LaAgF4 in P4/mmm, (101) surface, thickness t = 6.6 Å; vdW-DF-cx; ionization potential 6.25 eV
Hg3As2Cl2 in P-1, neutral As vacancy, 35-atom simulation cell, with respect to the elemental phases; HSE06+D3(BJ) (remark: doubtful: it includes the strain energy of another functional's geometry); formation energy 1.49 eV
Ba3CaS4 in Cmmm; r2SCAN; volume 30.6 Å³/atom
Y3Ru2Al9 in Immm; HSE06; density of states within about 0.4 eV of the Fermi level 0.312 states/eV per atom
Pd5CuIn4 in P4/mmm; PET-MAD-S 1.6 (machine-learned potential); lowest optical phonon at the zone centre (negative if imaginary) 45.80 cm⁻¹
CaLaCuSe2Te in Cmcm; LDA; theoretical widest gap near the Fermi level 0.701 eV; theoretical gap between filled and empty levels 0.701 eV
lithium aluminum diselenide in Pna21, (010) surface, thickness t = 8.3 Å; r2SCAN; surface energy 0.51 J/m2
Ba2Pt2Al in R-3m, (11-20) surface, thickness t = 4.4 Å; r²SCAN+SOC (remark: doubtful: it includes the strain energy of another functional's geometry); surface energy 0.66 J/m2
Mn2ZnGa in Fm-3m; PBEsol; volume 12.5 Å³/atom
LaAg8Zn4 in C2/m, neutral interstitial Ag, 26-atom supercell; r²SCAN+D3(BJ)+SOC; density of states within about 0.4 eV of the Fermi level 0.352 states/eV per atom
MgCN2 in R-3m, Pt substituting for Mg, 1 in 16; PBEsol; substitution energy 5.20 eV
Pb2CdSTe2 in P-3m1, (11-20) surface, thickness t = 13.0 Å; HISS+SOC (remark: doubtful: the cells may differ in a second way, such as a distortion that only some of them made, so their differences needn't come from the stated change); electron affinity 3.93 eV
Cs2KRhCl6 in Fm-3m, neutral Cs-on-K antisite, 40-atom cell; PBEsol; theoretical widest gap near the Fermi level 1.588 eV; theoretical gap between filled and empty levels 1.588 eV
Cr3AgO8 in P-1, neutral interstitial Cu atom, 36-atom supercell; HSE12; theoretical gap between filled and empty levels 1.858 eV; net spin moment of the cell 10 μB; largest spin moment on one atom 2.549 μB
Ba2TiS3Se in Immm; PBEsol; lowest optical phonon at the zone centre (negative if imaginary) -75.69 cm⁻¹
Mn2SeSO8 in Amm2; r2SCAN; density 3.843 g/cm³; mean distance to the nearest neighbour 1.650 Å; lattice constant a 6.784 Å; lattice constant b 5.443 Å; lattice constant c 8.167 Å; mean distance from S to its 4 nearest neighbours 1.480 Å
SnGe2Si4 in R3m, neutral Si vacancy (site 2 of 8), 42-atom cell, from the pure elements; LDA (remark: doubtful: it includes the strain energy of another functional's geometry); formation energy 1.71 eV
Sc2VAlO6 in R3, substitutional Mn on the vanadium site, substitution level 1/4; PBEsol; substitution energy 1.66 eV
Th2N2Se in P-3m1, (11-20) surface, thickness t = 4.0 Å; mBEEF (remark: doubtful: it includes the strain energy of another functional's geometry); surface energy 0.94 J/m2
AgCd2InS4 in I-42m, substitutional Ti on the In site, substitution level 1/5; MACE-MPA-0 (machine-learned potential); substitution energy -1.41 eV
BaSbAsO6 in P312, neutral interstitial H atom, 27-atom simulation cell, with respect to the elemental phases; SCAN+rVV10 (remark: doubtful: it includes the strain energy of another functional's geometry); formation energy 1.02 eV
Sn2BiSbSe6 in R3; rev-vdW-DF2; energy of mixing from SnBiSe3 and SnSbSe3 in the R-3 structure 0.119 meV/atom
MgScTi4Ni6 in I4/mmm; r2SCAN; density of states within about 0.4 eV of the Fermi level 0.920 states/eV per atom; energy of mixing from ScTi2Ni3 and MgTi2Ni3 in the P4/mmm structure -3.979 meV/atom
Pd2CuAl in I4/mmm, (100) surface, 12.0 Å film; vdW-DF2; work function 4.64 eV
Mg2NiAg in Fm-3m; optB88-vdW; density of states within about 0.4 eV of the Fermi level 0.430 states/eV per atom
Sb2ScAlO6 in R3m; r2SCAN; electron effective mass 0.52 m_e
MgZr3Pt2PdAl2 in Amm2; MACE-MPA-0 (machine-learned potential); lowest optical phonon at the zone centre (negative if imaginary) 81.99 cm⁻¹
K2BiSbS2Se2 in Cm; PBEsol; volume 27.6 Å³/atom
Sc3GaO6 in Cmc21; LDA; theoretical widest gap near the Fermi level 3.940 eV; theoretical gap between filled and empty levels 3.940 eV
TaW2SnS8, neutral S vacancy (next to 1 Ta and 2 W) in a sheet, 36-atom cell, from the pure elements; PBEsol; formation energy 3.03 eV
Si in C2/m, (110) surface, 10.8 Å film, hydrogen-capped; LDA; ionization potential 5.37 eV
KYbS2, slab cut parallel to the (11-20) plane, approx. thickness 8 Å, Cs instead of the outermost K; HSE06 (remark: 4f levels left out); theoretical band gap 3.34 eV